DFT results

bare (100) face of TiN, reaction [C4H9S]* + LaCp3 → C5H5* + [C4H9S]La(C5H5)2 (LaCp3 = tris(cyclopentadienyl)lanthanum) at a full inhibitor layer of butanethiol (bound by BuSH → C4H9S* + ½ H2; 5.6 per nm²), 1.78 nm² cell; rev-vdW-DF2//r²SCAN+rVV10 (remark: not checked against measurements; an inhibitor lifts off the surface, over an unknown barrier; from a constrained structure, not a true saddle; the reference layer relaxed to a lower form); ETS relative to the separated reactants 4.32 eV; ETS − EIS, with the adsorbed state as initial state (IS) 4.94 eV
amorphous Al2O3 with 7.2 F per nm², reaction Ru(dmbd)(CO)3 → Ru(dmbd)(CO)2* + CO (Ru(dmbd)(CO)3 = tricarbonyl(2,3-dimethylbutadiene)ruthenium), 1.11 nm² cell; HSE06-D3(BJ)//r²SCAN+rVV10 (remark: not checked against measurements; one patch of a glass that a learned potential made; the slab has a lower form); energy change of reaction from isolated reactants to adsorbed products 0.19 eV; ΔE_rxn (separated reactants → separated products) 0.38 eV; E_des of the gaseous product 0.19 eV
Si(100)-(2×1):H with one H per dimer atom, reaction MoO2Cl2 → MoOCl2* + O*, 1.18 nm² cell, gas at 10 Pa; transition-state theory on r²SCAN+rVV10 (remark: this method missed its lab check on sticking probabilities; a lower, reacted state exists; a spin crossing wasn't calculated; a structure isn't fully relaxed; the path was followed in a higher electronic state; the product can fall back, so it assumes a further step that takes 1 s; with estimated vibrations); log10 of the site-normalized net reaction rate in s⁻¹ at 150 °C, with competing channels neglected -9.1; log10 of the site-normalized net reaction rate in s⁻¹ at 250 °C, with competing channels neglected -7.4; log10 of the site-normalized net reaction rate in s⁻¹ at 350 °C, with competing channels neglected -6.2; log10 of the site-normalized net reaction rate in s⁻¹ at 450 °C, with competing channels neglected -5.9
SiO2(101) (α-cristobalite, 4.9 surface Cl/nm²), reaction Cl* + Hf(NEtMe)4 → NEtMe* + HfCl(NEtMe)3 (Hf(NEtMe)4 = tetrakis(ethylmethylamido)hafnium), 1.63 nm² cell; r²SCAN+rVV10 (remark: not checked against measurements; the gaseous product is hardly bound there); energy change of reaction from isolated reactants to adsorbed products -0.49 eV
amorphous HfO2 surface bearing 6.7 OH groups per nm², reaction O-H* + ZnEt2 → O-ZnEt* + C2H6 (ZnEt2 = diethylzinc) at a full inhibitor layer of aniline (bound by aniline + OH* → C6H6N* + H2O; 4.2 per nm²), less one molecule per cell,, 1.19 nm² cell; HSE06-D3(BJ)//r²SCAN+rVV10 (remark: not checked against measurements; one patch of a glass that a learned potential made); ETS relative to the separated reactants -0.16 eV; ETS − EIS, with the adsorbed state as initial state (IS) 0.64 eV; inhibitor-induced shift in transition-state energy (inhibited minus uninhibited surface, each at its best site) 0.29 eV; energy change of reaction from isolated reactants to adsorbed products -1.72 eV; ΔE_rxn (separated reactants → separated products) -1.72 eV
bare ruthenium(0001), reaction Ru(tmm)(CO)3 → C7H5O3Ru* + H* (by C-H scission; Ru(tmm)(CO)3 = tricarbonyl(trimethylenemethane)ruthenium) at a full inhibitor layer of 1,3-diisopropylimidazol-2-ylidene (bound by IiPr → C9H15N2* + ½ H2; 1.9 per nm²), less one molecule per cell,, 1.57 nm² cell; r²SCAN+rVV10 (remark: not checked against measurements; other bonds change too); ETS relative to the separated reactants -3.83 eV; ETS − EIS, with the adsorbed state as initial state (IS) 0.15 eV; inhibitor-induced shift in transition-state energy (inhibited minus uninhibited surface, each at its best site) -0.20 eV; energy change of reaction from isolated reactants to adsorbed products -4.61 eV
bare Cu(111), reaction Ru(acac)2(CO)2 → C12H13O6Ru* + H* (by C-H scission; Ru(acac)2(CO)2 = bis(acetylacetonato)dicarbonylruthenium), 1.48 nm² cell; rev-vdW-DF2//r²SCAN+rVV10 (remark: r2SCAN+rVV10 missed its lab check on barriers; the adsorbed molecule has a nearly broken bond); ETS − EIS, with the adsorbed state as initial state (IS) 1.61 eV
amorphous Si3N4 slab terminated by F (4.3 per nm²) and NH (4.3 per nm²), reaction N-H* + Hf(NEtMe)4 → N-Hf(NEtMe)3* + HNEtMe (Hf(NEtMe)4 = tetrakis(ethylmethylamido)hafnium), 1.16 nm² cell; r²SCAN+rVV10 (remark: crowded by its periodic images; one patch of a glass that a learned potential made; the slab has a lower form); Bader partial charge on the reacting H atom in the transition-state structure 0.49 e; Bader partial charge on the reacting Hf atom in the transition-state structure 2.43 e